Calculated properties

Compound; Symmetry; Theory; Remark; Result
YWN3; Pna2_1; hybrid DFT (HSE06); with a line 78% as strong at 116 cm⁻¹; HSE06 Raman shift of the most intense line above 50 cm⁻¹ 764 cm-1
Cd(NH3)2F2; C2/m; HSE06+D3; -; "HSE06 Raman shift of the most intense line above 50 cm⁻¹ 3399 cm-1; HSE06 Raman efficiency of the most intense line above 50 cm⁻¹ 96.3 10⁻⁹ per cm and steradian; HSE06-calculated total Raman efficiency S_tot for shifts above 50 cm⁻¹ without LO lines 297.3 10⁻⁹ per cm and steradian; fraction of the total integrated Raman intensity in the strongest peak (HSE06) 32 %; maximum phonon frequency ω_max at Γ (HSE06, no NAC) 3531 cm-1"